Simulation summary

compound  space group  system  theory  result
Cd4S3Te  Cm  (010) surface, 4.2 Å film  DFT-PBEsol  electron affinity 3.61 eV
intermetallic Ir₂Co₃  I4/mmm  (110) facet, 3.7 Å film  hybrid DFT (HSE06)  calculated band gap 0.00 eV